Computed values

Q: What does DFT-PBEsol give for the band of the O-H stretch of hydrogen-bonded OH bonded to Si (one mode per cell) at the reacting site after the step O-SiH2(NEt2)* + H2O → O-SiH2(OH)* + HNEt2 (earlier: SiH2(NEt2)2 binds at O-H and loses NEt2 as HNEt2) on amorphous InGaZnO4 with 6.9 OH per nm² (1.2 nm² cell) (remark: not checked against measurements; one small patch, and a learned potential made the glass; the product may have lower forms; rough, from few k-points)?
A: The absolute IR intensity A per cell (E ∥ surface, both directions summed) is 3000 km/mol.

Task: estimate the HSE06 on r2SCAN geometries result for an Y atom inserted into amorphous AlN (charge +1, mean over cells) (remark: not checked against measurements; a learned potential made the glass; a lower path may be missing).
Answer: barrier for 10 Å migration out of its deepest site 4.36 eV

Task: estimate the DFT (r2SCAN) result for Re on Si's site in NbSi2 (P6222) (rich limits set by the pure elements or spontaneous vacancies, ignoring other compounds) (remark: not checked against measurements).
Answer: Re impurity formation energy in the Nb-rich limit, referenced to bulk Re 1.77 eV and Re impurity formation energy in the Si-rich limit, referenced to bulk Re 2.57 eV

Q: What does DFT (r2SCAN) give for an ordered alloy with Fe on 1 of 8 Al sites in AlN (P63mc) (wurtzite structure, neutral Al7FeN8 cell of symmetry P3m1) (remark: good to about 1 Å³)?
A: The volume difference from the pure host crystal per iron atom is 2.7 Å3.

Task: estimate the DFT (r2SCAN) result for an In atom (bonded to 6 O; 3.82 Å from the defect) at an O vacancy holding one H (charge +1; as H on metal; the missing O was bonded to 1 In, 1 Ga and 1 Zn; nearest metals Ga at 1.8 Å, Zn at 2.0 Å, In at 2.2 Å, In at 3.3 Å and In at 3.7 Å) in amorphous In-Ga-Zn oxide (In:Ga:Zn = 10:1:1) (remark: such values missed their lab check, which had only other elements; a learned potential made the glass; the structure isn't a minimum in HSE06).
Answer: indium-115 quadrupolar coupling C_Q 288 MHz and asymmetry parameter η of the electric field gradient tensor 0.11

Task: estimate the hybrid DFT (HSE06) result for the W-O pair (W_Hf–O_i) in ordered Hf0.5Zr0.5O2 (Pc, No. 7) (polar orthorhombic phase, Hf and Zr in alternate (001) planes, charge +1, spin 1/2, about C1 symmetry, nucleus: Zr with 8 O at 2.13 to 2.46 Å, 4.4 Å from the atom with the most spin) (remark: hardly checked against measurements for such a metal; this charge is never the stable one; the isotropic part lacks core polarization).
Answer: Zr-91 spin-dipolar hyperfine constant A_dip (A∥ = A_iso + 2A_dip) -2.54 MHz

Task: estimate the rev-vdW-DF2 result for SiH2Cl on Si-terminated NiSi2(111) with a preadsorbed CH2CHCH2 density of 5.2 × 10¹⁴ cm⁻² (1.15 nm² cell) (remark: the surface itself rearranges; the layer has a lower arrangement that the search missed; the search may have missed a lower arrangement of the layer).
Answer: Bader charge on the adsorbate (net) -0.13 e, work function change upon adsorption, ΔΦ 0.29 eV and highest-frequency harmonic mode of the adsorbate 2251 cm⁻¹

Q: What does PBEsol on rescaled r2SCAN geometries give for a free-standing [111] NW (diameter 0.44 nm) of osmium monosilicide (OsSi) (Pm-3m, No. 221) (6 atoms per repeat, as Os3Si3) (remark: not checked against measurements)?
A: The excess energy with respect to bulk at 0 K is 2.065 eV/atom and the excess energy normalized by the nominal surface area at 0 K is 2.85 J/m^2.

Task: estimate the LAK on r2SCAN geometries result for an In atom (bonded to 6 O; 2.64 Å from the defect) at interstitial H (charge +1; as a hydroxyl; nearest metals Ga at 2.5 Å, In at 2.6 Å, In at 2.7 Å, In at 2.8 Å and In at 2.8 Å) in a-InGaZnO (In:Ga:Zn = 3:2:1) (remark: such values missed their lab check, which had only other elements; a learned potential made the glass).
Answer: indium-115 quadrupolar coupling C_Q 232 MHz

Task: estimate the PBEsol on HSE06 geometries result for the Cu-Ga pair (Cu_Zn–Ga_Zn) in B4 zinc(II) oxide (charge +1, spin 1/2, about C1 symmetry).
Answer: net unpaired spin on all copper atoms combined 0.58 electrons, net unpaired spin on all gallium atoms combined 0.00 electrons, net unpaired spin on all oxygen atoms combined 0.37 electrons and net unpaired spin on all zinc atoms combined 0.05 electrons

Task: estimate the PBEsol on HSE06 geometries result for an Ag-for-Mg substitution in B1 magnesia (charge +2, spin 1/2, about D4h symmetry, nucleus: O with 1 Ag at 2.02 Å and 5 Mg at 2.15 to 2.27 Å, 2.02 Å from the atom with the most spin, mean of 4 alike).
Answer: isotropic hyperfine parameter a for ¹⁷O -9.03 MHz, ¹⁷O anisotropic hfi parameter (A∥ − a)/2 -6.46 MHz, quadrupolar coupling constant χ of oxygen-17 -7.96 MHz and net unpaired spin inside the atomic Voronoi polyhedron 0.036 electrons

Task: estimate the r2SCAN+rVV10 on rescaled r2SCAN geometries result for P at an interstitial site in rhodium monosilicide (RhSi) (Pnma, No. 62) (P takes a site of Si and pushes that atom out, under 1 bar of P2, if no compound forms) (remark: not checked against measurements; the lowest interstitial has a host atom off its site, which may take a high barrier to reach; in the undisturbed crystal it would dissolve less, bind to vacancies more strongly and perhaps move faster).
Answer: log10 of the phosphorus solubility (atoms per host atom) at 100 °C -23.9, log10 of the phosphorus solubility (atoms per host atom) at 400 °C -15.2 and log10 of the phosphorus solubility (atoms per host atom) at 800 °C -11.1

Q: What does r2SCAN molecular dynamics give for one impact of a neutral 25 eV Ar atom on F/SiO2(101) (α-cristobalite, F coverage 4.9 nm⁻²) (incident along the normal, on a line that passes 0.67 Å from F 0.9 Å above the top and 1.21 Å from Si 0.6 Å below the top, slab at 0 K, depths below the host's highest atom, negative above it) (remark: one trajectory, not a mean)?
A: The potential energy gain after 1.2 fs is -0.01 eV, the potential energy gain after 7.1 fs is 0.13 eV, the potential energy gain after 13 fs is 1.66 eV, the potential energy gain after 20.4 fs is 8.96 eV, the potential energy gain after 31.6 fs is 5.70 eV and the potential energy gain after 42.7 fs is 7.88 eV.

Q: What does HISS give for O interstitial in amorphous Ga-Zn-O (Ga:Zn = 1:2) (at a site where it rests at charge 0 as a peroxide ion, with O bonded to Zn at 1.97 Å, Zn at 2.04 Å, Zn at 2.20 Å, and O bonded to Zn at 2.01 Å, Ga at 2.20 Å, Zn at 2.50 Å) (remark: a learned potential made the glass; not checked against measurements, and a related check on crystals missed; a single hole may be bound too weakly; one site in one model)?
A: The charge-state transition level (-/2-) under the CBM is 1.89 eV and the charge-state transition level (-/2-) referenced to the VBM is 1.81 eV.

Q: What does LDA on r2SCAN+rVV10 geometries give for a (0001)-cut slab of B4 (wurtzite, P63mc) AlN with 7 cationic layers and vacuum on both sides (2×2 cell, with 3 × (OH⁻ added on the positive face and H⁺ added on the negative face), doped with 1 Sc for Al per 33 Å² cell, dopants in the outermost cation layer at the polarization's positive face) (remark: not checked against measurements; includes a lasting rearrangement of the host)?
A: The solution energy (taking up rock-salt ScN and giving off wurtzite AlN) is -0.246 eV per Sc.

Task: estimate the ωB97X-D3(BJ) result for the reaction of Ti(CH3)Cl3 with SiHCl3 to form Ti(SiCl3)Cl3 and CH4 in the gas phase.
Answer: length of the newly formed Ti–Si bond in the first product 2.50 Å, Ti–Si Mayer bond order in the first product (new bond) 0.92, net atomic charge of Ti in the first product by Hirshfeld partitioning 0.35 e, d(H–C) of the new bond in the second product 1.10 Å and Mayer bond order of the new H-C bond in the second product 1.00

Task: estimate the result of a mean-field microkinetic model on rev-vdW-DF2 (worse than guessing on published processes) for thermal ALD of NiSi on Ni/Si-terminated NiSi(010) (axes b < a < c) from Ni(EtCp)2, then Si3H8 (doses: 10 Pa for 2 s then 100 Pa for 10 s, with 5 s purges) (remark: this model missed its lab check; growth from the precursor alone may be false; the model has no sink for the precursor's carbon, so any that stays limits growth; no growth of NiSi, with solid C favoured; that may be false, as this functional puts deposition too far uphill).
Answer: net Ni atom uptake per ALD cycle at 200 °C 0.027 atoms/nm², net Si atom uptake per ALD cycle at 200 °C 0.053 atoms/nm², net Ni atom uptake per ALD cycle at 300 °C 0.00 atoms/nm² and net Si atom uptake per ALD cycle at 300 °C 0.00 atoms/nm²

Q: What does DFT (r2SCAN) give for a Ge dangling bond (backed by three O) with added OH near the interface of nitrided GeO2 on Ge(001) (5.1 Å into the amorphous GeO2 from interface 1) (remark: one site in one model; the defect moves or rebonds away from this site; the site was built around H, so may be tight; a lower structure may be missing; not checked against measurements)?
A: The OH binding energy (positive = bound), free-radical reference, Fermi level at the top of the Ge valence band is 4.38 eV and the energy released on binding a free OH radical, Fermi level at the middle of the Ge band gap is 4.51 eV.

Q: What does DFT (r2SCAN) give for a Ga atom (bonded to 5 O; 3.82 Å from the defect) at an O vacancy (charge +2; the missing O was bonded to 1 Ga and 2 Zn; nearest metals Ga at 2.2 Å, Zn at 2.4 Å, Zn at 2.6 Å, Ga at 3.2 Å and Ga at 3.5 Å) in a-InGaZnO (In:Ga:Zn = 1:4:1) (remark: such values missed their lab check; a learned potential made the glass; includes a lasting rearrangement of the glass)?
A: The gallium-71 quadrupolar coupling C_Q is 19.2 MHz and the asymmetry parameter η of the electric field gradient tensor is 0.73.

Q: What does HISS give for the Bi-C pair (Bi_Ge–C_Ge) in diamond-cubic germanium (Fd-3m, No. 227) (net spin 0 μB at charge +1 and 1 μB at charge 0) (remark: this method missed its lab check)?
A: The charge-state transition level (+/0) referenced to the VBM is 0.58 eV and the donor ionization energy (+/0) is 0.48 eV.

Task: estimate the DFT (r2SCAN) result for a Ga atom (bonded to 4 O; 3.36 Å from the defect) at an O vacancy holding two H (charge +2; as one H on metal and a hydroxyl; the missing O was bonded to 2 Ga and 1 Zn; nearest metals Ga at 1.7 Å, Ga at 1.9 Å, Zn at 2.3 Å, Zn at 2.7 Å and Ga at 3.4 Å) in a-Ga-Zn-O (cation ratio Ga:Zn = 1:1) (remark: such values missed their lab check; a learned potential made the glass).
Answer: gallium-71 quadrupolar coupling C_Q 23.9 MHz and asymmetry parameter η of the electric field gradient tensor 0.41

Task: estimate the RPBE on r2SCAN geometries result for Mg solute in molybdenum mononitride (MoN) (Pnma, No. 62) (rich limits set by the pure elements or spontaneous vacancies, ignoring other compounds) (remark: the same calculation in r2SCAN missed its lab check; the perfect host can distort, which makes this less sure; this route is in doubt).
Answer: Q (V_Mo mechanism, equilibrium, Mo-rich, from the most stable site) 3.04 eV and equilibrium activation energy Q for diffusion via Mo vacancies in the N-rich limit, measured from its lowest-energy site 2.60 eV

Task: estimate the DFT (r2SCAN) result for an O atom (bonded to 1 Ga and 2 Zn; 2.87 Å from the defect) at an O vacancy (charge 0; the missing O was bonded to 1 Ga and 3 Zn; nearest metals Zn at 1.5 Å, Zn at 1.6 Å, Zn at 1.6 Å, Ga at 2.6 Å and Zn at 3.2 Å) in a-Ga-Zn-O (cation ratio Ga:Zn = 1:5) (remark: not checked against measurements; a learned potential made the glass; with the core hole its sign may differ).
Answer: O 1s XPS binding energy shift (initial-state approximation) referenced to the mean of all O sites in the defect-free film -0.34 eV and defect-induced initial-state shift in the O 1s binding energy of the same atom -0.10 eV

Task: estimate the r2SCAN+rVV10 result for W at an interstitial site in orthorhombic antimony(III) selenide (remark: the spin is unsure; a lower state may be missing).
Answer: number of unpaired electrons in the -3 charge state 1, m_loc(W), q = +5, PAW-sphere projection 0.84 μ_B, m_loc(W), q = +4, PAW-sphere projection 1.44 μ_B, m_loc(W), q = +3, PAW-sphere projection 2.07 μ_B, m_loc(W), q = -1, PAW-sphere projection 0.60 μ_B and m_loc(W), q = -3, PAW-sphere projection 0.56 μ_B